Calculated properties

CCSD(T)//ωB97X-D3(BJ) run on the gas-phase dissociation Mg(SiH3)Cl → MgCl + SiH3 (remark: not checked against measurements) finished: bond dissociation energy D_0 = 2.55 eV
CCSD(T)//ωB97X-D3(BJ) run on the gas-phase dissociation NbO(OH) → NbO + OH (remark: not checked against measurements; some of this molecule's thresholds have a large triples correction) finished: bond dissociation energy D_0 = 4.67 eV
ωB97M-V//ωB97X-D3(BJ) run on gas-phase dissociation tmeda → (CH3)2NCH2CH2 + NMe2, parent molecule: tetramethylethylenediamine (remark: not checked against measurements) finished: bond dissociation energy D_0 = 3.27 eV
r2SCAN-D4//ωB97X-D3(BJ) run on the gas-phase dissociation AlMe2Cl → AlMeCl + CH3 (remark: not checked against measurements) finished: bond dissociation energy D_0 = 3.26 eV
PBE0-D3(BJ)//ωB97X-D3(BJ) run on Fe(CO)4(OH2) → Fe(CO)4 + H2O (gas phase) (remark: not checked against measurements; the double hybrid and the other functionals disagree; a ground state's spin is unsure) finished: bond dissociation energy D_0 = 0.29 eV
ωB97M-V//ωB97X-D3(BJ) run on the gas-phase dissociation AlMe(NH2)2 → Al(NH2)2 + CH3 (remark: not checked against measurements) finished: bond dissociation energy D_0 = 3.77 eV
ωB97M-V//ωB97X-D3(BJ) run on the gas-phase dissociation MoCpF2 → MoF2 + Cp (remark: not checked against measurements; a ground state's spin is unsure) finished: bond dissociation energy D_0 = 3.57 eV
PBE0-D3(BJ)//ωB97X-D3(BJ) run on the gas-phase dissociation HNCO → NCO + H, parent molecule: isocyanic acid (remark: not checked against measurements) finished: bond dissociation energy D_0 = 4.65 eV
B2GP-PLYP-D3(BJ)//ωB97X-D3(BJ) run on reaction HfHF3(g) → HfF3(g) + H(g) (remark: not checked against measurements) finished: bond dissociation energy D_0 = 3.32 eV
ωB97M-V//ωB97X-D3(BJ) run on gas-phase dissociation Al(NEt2)2 → Al(NEt2) + NEt2 (remark: not checked against measurements) finished: bond dissociation energy D_0 = 1.77 eV
r2SCAN-D4//ωB97X-D3(BJ) run on the gas-phase dissociation Co(PF3)3 → Co(PF3)2 + PF3 (remark: not checked against measurements; the double hybrid and the other functionals disagree) finished: bond dissociation energy D_0 = 1.80 eV
PBE0-D3(BJ)//ωB97X-D3(BJ) run on Ru(CO)3(NH3) → Ru(CO)3 + NH3 (gas phase) (remark: not checked against measurements) finished: bond dissociation energy D_0 = 1.46 eV
PBE0-D3(BJ)//ωB97X-D3(BJ) run on SeO2(OH) → SeO2 + OH (gas phase) (remark: not checked against measurements) finished: bond dissociation energy D_0 = 1.18 eV
ωB97M-V//ωB97X-D3(BJ) run on gas-phase dissociation Ru(chd) → Ru + chd, chd: 1,3-cyclohexadiene (remark: not checked against measurements; an atom's spin-orbit lowering may be too small) finished: bond dissociation energy D_0 = 2.26 eV
PBE0-D3(BJ)//ωB97X-D3(BJ) run on Zr + H dissociation channel of the isolated ZrH molecule (remark: not checked against measurements; a ground state's spin is unsure; an atom's spin-orbit lowering may be too small) finished: bond dissociation energy D_0 = 2.81 eV
B2GP-PLYP-D3(BJ)//ωB97X-D3(BJ) run on reaction CH2Cl(g) → CHCl(g) + H(g) (remark: not checked against measurements; a ground state's spin is unsure) finished: bond dissociation energy D_0 = 4.38 eV
ωB97M-V//ωB97X-D3(BJ) run on the gas-phase dissociation Al(CH2Ph)Cl2 → AlCl2 + CH2Ph (remark: not checked against measurements) finished: bond dissociation energy D_0 = 3.10 eV
B2GP-PLYP-D3(BJ)//ωB97X-D3(BJ) run on SiF2(OH) → SiF2 + OH (gas phase) (remark: not checked against measurements) finished: bond dissociation energy D_0 = 3.43 eV
PBE0-D3(BJ)//ωB97X-D3(BJ) run on gas-phase dissociation Ru(C6H6)(cod) → Ru(C6H6) + cod, cod: 1,5-cyclooctadiene (remark: not checked against measurements) finished: bond dissociation energy D_0 = 3.62 eV
r2SCAN-D4//ωB97X-D3(BJ) run on reaction BH2(OH)(g) → BH(OH)(g) + H(g) (remark: not checked against measurements) finished: bond dissociation energy D_0 = 4.21 eV
PBE0-D3(BJ)//ωB97X-D3(BJ) run on the gas-phase dissociation CF3NO → CF3N + O, parent molecule: trifluoronitrosomethane (remark: not checked against measurements) finished: bond dissociation energy D_0 = 4.86 eV
r2SCAN-D4//ωB97X-D3(BJ) run on gas-phase dissociation Ga(C5Me5)Me2 → Ga(C5Me5)Me + CH3 (remark: not checked against measurements) finished: bond dissociation energy D_0 = 2.79 eV
r2SCAN-D4//ωB97X-D3(BJ) run on gas-phase dissociation SiMe2Cl2 → SiMe2Cl + Cl (remark: not checked against measurements) finished: bond dissociation energy D_0 = 4.82 eV
ωB97M-V//ωB97X-D3(BJ) run on reaction MgBr(OH)(g) → Mg(OH)(g) + Br(g) (remark: not checked against measurements) finished: bond dissociation energy D_0 = 4.19 eV
ωB97M-V//ωB97X-D3(BJ) run on gas-phase dissociation Hf(OMe)4(PH3) → Hf(OMe)4 + PH3 (remark: not checked against measurements) finished: bond dissociation energy D_0 = 0.08 eV
B2GP-PLYP-D3(BJ)//ωB97X-D3(BJ) run on InH3(AsH3) → InH3 + AsH3 (gas phase) (remark: not checked against measurements) finished: bond dissociation energy D_0 = 0.39 eV
B2GP-PLYP-D3(BJ)//ωB97X-D3(BJ) run on gas-phase dissociation IrCp(SMe2) → Ir(SMe2) + Cp (remark: not checked against measurements; a ground state's spin is unsure) finished: bond dissociation energy D_0 = 3.75 eV
ωB97M-V//ωB97X-D3(BJ) run on gas-phase dissociation PCl2(OEt) → PCl2 + OEt (remark: not checked against measurements; a structure keeps a stray imaginary mode) finished: bond dissociation energy D_0 = 3.74 eV
ωB97M-V//ωB97X-D3(BJ) run on the gas-phase dissociation S(OH)(OiPr) → S(OH) + OiPr (remark: not checked against measurements) finished: bond dissociation energy D_0 = 2.82 eV
ωB97M-V//ωB97X-D3(BJ) run on gas-phase dissociation HfCl4(thf) → HfCl4 + THF, thf: tetrahydrofuran (remark: not checked against measurements) finished: bond dissociation energy D_0 = 1.00 eV
PBE0-D3(BJ)//ωB97X-D3(BJ) run on reaction RhF4(g) → RhF3(g) + F(g) (remark: not checked against measurements) finished: bond dissociation energy D_0 = 2.73 eV
B2GP-PLYP-D3(BJ)//ωB97X-D3(BJ) run on the gas-phase dissociation Si2H5Cl → SiH2Cl + SiH3, parent molecule: chlorodisilane (remark: not checked against measurements) finished: bond dissociation energy D_0 = 3.21 eV